Simulation summary

loss of one H atom from adsorbed SiH₄ to the Mo(110) surface, leaving SiH₃* and H*, at a (CH₃)₃CN precoverage of 1.7 per nm², surface cell area 1.75 nm² by r²SCAN+rVV10//rev-vdW-DF2 (remark: not checked against measurements; an adsorbed state may be short-lived; it may split as it lands) -> reaction energy relative to isolated adsorbed species, without coadsorbate interactions -0.40 eV
α-quartz SiO₂(0001) (9.7 geminal silanols per nm²) with adsorbed SOCl₂, adsorbed without dissociation, 0.70/nm² by r²SCAN+rVV10 -> minimum nonbonded S(ads)···O(surf) distance 3.00 Å, largest Δd(S-O) on adsorption 0.006 Å, largest Δd(S-Cl) on adsorption -0.005 Å
formation of SiOCH(CH₃)₂* and an adsorbed chlorine atom from SiClOCH(CH₃)₂* on silicon-terminated C49-type TiSi₂(021) (Miller indices for a < c < b) by rev-vdW-DF2 (remark: not checked against measurements) -> reaction energy relative to isolated adsorbed species, without coadsorbate interactions -0.62 eV
gas-phase reaction InMe2Br → InMeBr + Me by CCSD(T)//PBE0-D3(BJ) (remark: not checked against measurements) -> BDE_298 259.0 kJ mol⁻¹
the gas-phase dissociative ionization e⁻ + RuCl2 → RuCl + Cl⁺ + 2 e⁻ by r²SCAN-D4//ωB97X-D3(BJ) (remark: not checked against measurements) -> thermochemical threshold E_th(0 K) 17.25 eV
SiOCN glass (H atomic fraction 11%, model stoichiometry Si₄₀O₄₀N₁₈C₁₀H₁₄), reaction Si-N + H2O → Si-OH + H-N of one molecule with one Si-N bond, at one 1.73 Å bond picked for a low transition state, with the attacked Si bonded to 2 O, 1 N and 1 C, and the leaving N to 3 Si at angles of 107° and 135° to the bond, at the transition state by r²SCAN+rVV10 (remark: the glass is a bond-switching model; the attacked bond doesn't fully break) -> Bader charge on Si at the site of attack 3.09 e, q_Bader(leaving N) -2.03 e, partial charge (Bader) on the molecule's O -1.42 e, AIM charge on the hydrogen atom being transferred 0.48 e
Re_W in freestanding 1L WSe₂ (2H phase, biaxial strain ε = −2%) by r²SCAN+rVV10 (remark: a lower bound, as the guest's own compounds aren't counted; not checked against measurements) -> formation energy E_f of the neutral defect in the W-rich limit, relative to hcp Re 1.56 eV, formation energy E_f of the neutral defect in the Se-rich limit, relative to hcp Re -0.03 eV
rutile TiO₂ with 2 Ga_Ti and 1 V_O per 8-f.u. cell, coherent (110) epitaxy on RuO₂, most stable of the configurations tested, P1, ideal rutile setting with a ≤ b by PBEsol (remark: not checked against measurements; for one orientation of the dopants) -> lattice parameter a 4.496 Å, unit-cell dimension b 4.507 Å, unit-cell dimension c 3.094 Å, formula unit volume V_fu 31.32 Å³, largest deviation of α, β or γ from 90° 2.8 °